Computed values

HSE06 on r2SCAN geometries gives an In atom (bonded to 6 O; 2.55 Å from the defect) at interstitial H (charge +1; as a hydroxyl; nearest metals Ga at 2.4 Å, Ga at 2.5 Å, In at 2.5 Å, Ga at 2.6 Å and In at 2.8 Å) in a-In-Ga-O (cation ratio In:Ga = 1:2) (remark: such values missed their lab check, which had only other elements; a learned potential made the glass) a quadrupole coupling C_Q of ¹¹⁵In of -229 MHz. HSE06 ΔSCF on r2SCAN+rVV10 geometries predicts that a surface Al atom (bonded to 3 F, and to Cl of the adsorbate; 0.4 Å above the adsorbate-free surface's top heavy atom) beside reacted HfCl4 (split into Cl3Hf (on F) and Cl (on Al)) on fluorinated α-Al<sub>2</sub>O<sub>3</sub>(1-102) (terminal F 8.2 per nm², bridging F 8.2 per nm²) (adsorption density 0.82 nm⁻²) (remark: its lab check passed, but had no case like this; the surface is metastable, as it has a lower form; other products may be lower) has a core-level Al 2p3/2 binding-energy shift (relative to the substrate's own line) of 0.51 eV. PBEsol on r2SCAN geometries predicts that the Be interstitial in hafnium in P6<sub>3</sub>/mmc, no. 194 (remark: not checked against measurements) has a solution energy (against bulk Be) of 1.82 eV. r2SCAN+rVV10 gives Pca21-phase Hf<sub>0.5</sub>Zr<sub>0.5</sub>O<sub>2</sub> with strontium on 3.12% of its cation sites, 1.56% of its O sites vacant to compensate and a further 3.12% vacant without compensation (mechanically free, single Zr<sub>16</sub>Hf<sub>15</sub>SrO<sub>61</sub> SQS, monodomain, long axis as 1, polarization as 3, sign of P taken from the fluorite reference) (remark: not checked against measurements) a piezoelectric constant d33 of -2.5 pm/V, a piezoelectric constant d31 of -1.1 pm/V, a piezoelectric constant d32 of -2.4 pm/V, a piezoelectric constant d15 of 0.0 pm/V, a piezoelectric constant d24 of 8.7 pm/V and a piezoelectric constant d33,f of a clamped film (along c) of -3.68 pm/V. LAK gives an O vacancy in a stack of monoclinic HfO<sub>2</sub>(001) sandwiched between TiN(111) electrodes (monoclinic HfO<sub>2</sub> region, 7.3 Å away from the last atomic plane of the electrode at interface 2, bonded to 3×Hf, 6.3×10¹³ cm⁻²) (remark: one site in one model; not checked against measurements) a formation energy at the electrode's Fermi level (against O2 molecules) of 6.68 eV, a scavenging energy to move this site's O into the electrode (negative if favourable) (on an inner site of the electrode's N, which is pushed towards the interface or into it) of 6.80 eV, a scavenging energy to move this site's O into the electrode (negative if favourable) (in a vacancy of N that the electrode already has) of 1.98 eV and an energy to move this site's O to the nearer interface (negative if favourable) of 1.12 eV. r2SCAN+rVV10 predicts that the reaction B-N + CH3OH → B-OCH3 + H-N of one molecule with one B-N bond in a-SiBCN (8 at.% H, Si<sub>28</sub>B<sub>24</sub>N<sub>54</sub>C<sub>8</sub>H<sub>10</sub> supercell) (reaction at one typical bond 1.51 Å long, with 2 N and 1 C around the attacked boron and 1 B and 2 Si around the outgoing nitrogen, whose remaining bonds lie 124° and 140° from the reacting bond) (remark: the glass is a bond-switching model; this glass's gap and easiest reactions may be those of defects; the attacked bond doesn't fully break) has a zero-point correction to the transition-state energy (relative to the free gas and the empty glass) of -0.05 eV and a zero-point correction to the reaction energy (from the free gas and the empty glass) of 0.10 eV. GGA-PBEsol gives the band of the bend of OH bonded to Si (mixed with the Si-O stretch of OH bonded to Si; motion of the slab's own bonds; 2 modes per cell) at the reacting site before the step O-H* + HfCl4 → O-HfCl3* + HCl on SiO<sub>2</sub>(101) (α-cristobalite, 4.9 single silanols/nm²) (A<sub>cell</sub> = 1.6 nm²) (remark: such values missed their lab check in r2SCAN+rVV10) a harmonic wavenumber (intensity-weighted mean) of 992 cm-1. HSE06 on r2SCAN geometries gives an O atom (bonded to 1 In and 2 Ga; 3.14 Å from the defect) at an O vacancy holding one H (charge -1; as H on metal; the missing O was bonded to 1 In, 1 Ga and 1 Zn; nearest metals Zn at 1.9 Å, Ga at 1.9 Å, In at 2.2 Å, Ga at 3.2 Å and In at 3.7 Å) in amorphous 3:2:1 indium-gallium-zinc oxide (remark: such values missed their lab check; a learned potential made the glass; metals trap two of the electrons, and in HSE06 such forms are almost never as stable as charge +1) a quadrupole coupling C_Q of ¹⁷O of 5.22 MHz. HSE06 on r2SCAN geometries gives an O atom (bonded to 3 In and 1 Zn at 1.98 to 2.28 Å) in amorphous 5:1:6 indium-gallium-zinc oxide (defect-free, melt-quenched sample 7) (remark: such values missed their lab check; a learned potential made the glass) a quadrupole coupling C_Q of ¹⁷O of -1.75 MHz. r2SCAN+rVV10//rev-vdW-DF2 gives Al(CH<sub>3</sub>)<sub>3</sub> on the Ru(0001) surface at a hexafluoroacetylacetonate precoverage of 1.3 nm⁻² (1.59 nm² cell, hfac: hexafluoroacetylacetonate) (remark: the same calculation in rev-vdW-DF2 missed its lab check on clean surfaces; an adsorbed state may be short-lived) an adsorption energy (negative if bound) of -2.47 eV. r2SCAN + Landauer transport gives (101)-twinned MnP-type NiSi with Si replaced by Ru at the twin boundary (solute coverage 0.99 atoms/nm²) (remark: this method missed its lab check on pure metals' clean boundaries; a lower structure may exist; may not be converged) a specific resistance added to the clean boundary's of 0.74 fΩ m², a specific resistance of 2.42 fΩ m², a mean electron reflection probability of 60.1 % and a Landauer conductance per area of 0.2486 ×10¹⁵ S/m². RPBE predicts that a single Co adatom on TiN(111), with a full layer of O in the places of the next N, and H on one O in three (unreacted with the surface) (remark: the same calculation in r2SCAN+rVV10 missed its lab check; rests on an intact structure that is metastable against reacting with the surface; an idealized termination) has a binding energy against the free atom (positive if bound) of 1.06 eV. r2SCAN+rVV10 gives an S atom (bonded to O and 2 Cl) of intact adsorbed SOCl2 on amorphous HfO2 with 6.7 OH per nm² (coverage 0.84 per nm²) (remark: one small patch, and a learned potential made the glass; at best metastable, as a reacted form is lower) a bond length S-O of 1.45 Å, a shortest bond length S-Cl of 2.11 Å, a longest bond length S-Cl of 2.16 Å and a height above the adsorbate-free surface's top heavy atom of -1.1 Å. harmonic transition-state theory on r2SCAN+rVV10//rev-vdW-DF2 predicts that the reaction Ir(EtCp)(chd)* → Ir(EtCp)* + chd* on Ir(211) precovered with 5.5 H per nm² (1.82 nm² cell, chd: 1,3-cyclohexadiene) (remark: the same calculation in rev-vdW-DF2 missed its lab check on clean surfaces' barriers; an adsorbate's ring lies on the surface, and has nearly left its metal; DFT didn't follow the whole path; the saddle is mainly another motion than the bond's breaking; may be too fast, as any rise to the separated fragments isn't counted) has a log10 of the forward rate constant in s⁻¹ (200 °C) of -2.1, a log10 of the forward rate constant in s⁻¹ (300 °C) of 0.7 and a log10 of the forward rate constant in s⁻¹ (400 °C) of 2.6. r²SCAN gives an O atom (bonded to 4 In; 2.70 Å from the defect) at an O vacancy (charge +2; the missing O was bonded to 4 In; nearest metals In at 2.4 Å, In at 2.4 Å, In at 2.4 Å, In at 2.5 Å and In at 3.1 Å) in amorphous In2O3 (remark: such values missed their lab check; a learned potential made the glass) a quadrupole coupling C_Q of ¹⁷O of -3.25 MHz and a field-gradient asymmetry η of 0.24. RPBE on r2SCAN geometries gives vacancy-mediated Ge diffusion in TaTiN<sub>2</sub> in I4<sub>1</sub>/amd, no. 141 (atomically ordered alloy, impurity substituting for nitrogen and paired with a vacant nitrogen site) (remark: not checked against measurements; activation energies built on it missed their lab check) a migration barrier (within the (001) plane) of 2.53 eV, a upper bound on the migration barrier (in all three dimensions) of 2.53 eV and a top of the highest hop in which the guest moves (above the lowest guest-vacancy pair) of 2.59 eV. HSE06 ΔSCF on r2SCAN+rVV10 geometries gives a C atom (in C9H17HfN2; bonded to 3 H and N; 2.7 Å above the adsorbate-free surface's top heavy atom; one of 2 alike) of reacted HfCp(NMe2)3 (split into C9H17HfN2 (on Al and N) and C2H6N (on Al)) on bare (10-10) face of AlN (adsorption density 0.59 nm⁻²) (remark: its lab check passed, but had no case like this; other products may be lower) a core-level C 1s binding energy (from the vacuum level of the adsorbate-free surface, calibrated to one measured line) of 290.37 eV. HSE predicts that As replacing O in m-zirconia (at the O site with 3 Zr neighbors (average distance 2.09 Å), spin moment 0 μB in the +3 charge state and 1 μB in the +2 charge state, with the +3 charge state in a metastable structure) (remark: it has rearranged away from the named sites; one charge is never the lowest (negative U)) has a transition level above valence band (+3/+2) of 2.92 eV and a transition level below conduction band (+3/+2) of 2.37 eV. rev-vdW-DF2 predicts that a bilayer of GaSe-type GaInSe2 (Se-In-Ga-Se from the bottom) on ZrSe2 sliding from AbC AbbA to AbC BccB stacking (sites lettered from the bottom, anions in capitals, strained to a common lattice) (remark: not checked against measurements) has a lattice constant of 3.834 Å, a change in the electrostatic potential step (vacuum above minus below) of -49.4 mV and a switchable 2D polarization (half the magnitude of the change in the vertical dipole per area) of 0.219 pC/m. r2SCAN-D4//ωB97X-D3(BJ) gives the protolytic elimination of HCl from WOCl<sub>2</sub>I<sub>2</sub> + HI to form WOClI<sub>3</sub> in the gas phase (remark: the same calculation in ωB97M-V missed its lab check on transition metals' reaction enthalpies) a reaction enthalpy at 298 K of 13.1 kJ/mol. RPBE gives Co/Al(111) (single adatom, 3% biaxial compression) (remark: not checked against measurements; the adatom is metastable, as it's lower once it enters or rearranges the surface; functionals disagree on its spin) a hopping diffusion barrier in the easiest direction of 0.160 eV. TASK on r2SCAN geometries gives Cl-substituted cubic ZnS (F-43m) ([Cl] = 1.6×10²¹ cm⁻³, 6.25% of S sites) (neutral dopants in a periodic supercell, undoped r2SCAN lattice parameters, without SOC) (remark: not checked against measurements) a band velocity relative to the undoped band's (corrected for the array's band folding, at the Fermi surface) of 1.05, a spectral weight kept by the unfolded band (at the Fermi surface) of 73 %, a share of the band on Cl (at the Fermi surface) of 5.6 % and a share of the band on the replaced atom before doping (at the Fermi surface) of 3.2 %. r²SCAN predicts that zinc blende AlN with Li on 4.17% of the cation sites and Si on 8.33% of the cation sites (stress-free, one quasi-random Al42Si4Li2N48 cell) (remark: the same calculation in HSE06 missed its lab check) has a computed band gap (counting any defect levels) of 2.44 eV. HSE predicts that interstitial Ar in rhombohedral Bi2Se3 in R-3m (with the pure elements as reservoirs) (remark: a lower state may be missing; the guest may have taken a host atom's site; not checked against measurements) has a formation energy with Fermi level at valence band top (charge +2) of 1.90 eV. PBEsol ΔSCF on r2SCAN+rVV10 geometries predicts that a surface N atom (bonded to 2 Si, and to Zn of the adsorbate; level with the adsorbate-free surface's top heavy atom; one of 2 alike) beside intact adsorbed ZnEt2 on bare β-Si3N4(10-10) (coverage 0.76 per nm²) (remark: its lab check passed, but had no case like this; at best metastable, as a reacted form is lower) has a core-level N 1s binding energy (from the vacuum level of the adsorbate-free surface, calibrated to one measured line) of 401.72 eV and a core-level N 1s binding-energy shift (relative to the substrate's own line) of -1.94 eV. r2SCAN ΔSCF on HSE06 geometries predicts that an Al atom (bonded to 3 N at 1.81 Å; 2.4 Å from the defect's centre; 3.4 Å into the Al0.25Ga0.75N from the interface at the N face (000-1) of GaN) at an N vacancy (charge +3; 4.1 Å into the Al0.25Ga0.75N from the interface at the N face (000-1) of GaN) in a stack of Al<sub>0.25</sub>Ga<sub>0.75</sub>N coherently grown on (0001)-oriented GaN (remark: atoms' shifts narrowly missed their lab check; one small model of the interface; the alloy is an ordered stand-in; a final state kept from drawing electrons into an empty level; the frozen core made Al's shifts 12% off in test molecules) has a core-level Al 2p binding-energy shift (relative to the same atom without the defect) of 1.67 eV. r²SCAN gives interstitial O in amorphous In-Ga-Zn oxide (In:Ga:Zn = 3:1:1) (at a site where it rests at charge 0 as a peroxide ion, with O bonded to In at 2.26 Å, In at 2.29 Å, In at 2.31 Å, and O bonded to In at 2.27 Å, In at 2.28 Å) (remark: a learned potential made the glass; not checked against measurements, and a related check on crystals missed; the RPA puts such levels lower in energy; one site in one model; includes a lasting rearrangement of the glass) a transition level below conduction band (0/-2) of 0.11 eV. r2SCAN+rVV10//rev-vdW-DF2 predicts that SiCl<sub>4</sub>_ad on the Si termination of tetragonal WSi<sub>2</sub>(112) already bearing W adatoms at an areal density of 18.5 nm⁻² (lateral cell area: 1.24 nm²) (remark: the same calculation in rev-vdW-DF2 missed its lab check on clean surfaces; an adsorbed state may be short-lived; it may split as it lands; the layer is metastable) has an adsorption energy (negative if bound) of -1.52 eV. transition-state theory on r2SCAN+rVV10 gives a single W adatom on the Cu_0.75Co_0.25 top layer of Cu(111) (remark: not checked against measurements; the adatom is metastable, as it's lower once it enters or rearranges the surface; the added element's arrangement is assumed; the prefactor is assumed, and may be tenfold off) a rate per path of hopping in the easiest direction (25 °C) of 4.5e-05 s⁻¹, a rate per path of hopping in the easiest direction (100 °C) of 0.16 s⁻¹, a rate per path of hopping in the easiest direction (250 °C) of 1900 s⁻¹ and a rate per path of hopping in the easiest direction (400 °C) of 360000 s⁻¹. PBEsol on HSE06 geometries gives C on O's site with added H (charge +7; 0.6 Å into the amorphous In3GaZn2O8 from the interface; nearest its centre are O at 0.9 Å, H at 1.1 Å and C at 1.1 Å) in a stack of a-Al<sub>2</sub>O<sub>3</sub>/a-In<sub>3</sub>GaZn<sub>2</sub>O<sub>8</sub> stack (remark: atoms' shifts narrowly missed their lab check; one small model of the interface; includes a wider rearrangement of the stack; an unsure alignment; atoms move off their sites) an initial-state O 1s binding-energy shift caused by the defect (one atom 3.4 Å from the defect's centre) of 0.32 eV, an initial-state O 1s binding-energy shift caused by the defect (one atom 3.5 Å from the defect's centre) of 0.11 eV, an initial-state O 1s binding-energy shift caused by the defect (one atom 3.6 Å from the defect's centre) of 0.84 eV, an initial-state O 1s binding-energy shift caused by the defect (one atom 4.1 Å from the defect's centre) of 1.25 eV and an initial-state Zn 2p binding-energy shift caused by the defect (one atom 4.2 Å from the defect's centre) of 0.10 eV. HSE06 on r2SCAN geometries gives a Zn atom (bonded to 4 O; 2.65 Å from the defect) at an O vacancy (charge 0; the missing O was bonded to 1 Ga and 3 Zn; nearest metals Zn at 1.5 Å, Ga at 1.6 Å, Zn at 2.0 Å, Zn at 2.7 Å and Zn at 3.5 Å) in amorphous In-Ga-Zn oxide (In:Ga:Zn = 1:3:6) (remark: such values missed their lab check; a learned potential made the glass; the sign means little, as η is near 1) a quadrupole coupling C_Q of ⁶⁷Zn of 30.1 MHz. r2SCAN+rVV10 predicts that one Ga atom on free-standing monolayer 1T-PtSe2 with one Pt vacancy (remark: this method missed its lab check) has an energy relative to the free atom (at the transition state for passing through) of -2.11 eV, an energy relative to bulk Ga (at the transition state for passing through) of 0.92 eV and an energy relative to an adatom on the pristine sheet (at the transition state for passing through) of -0.35 eV.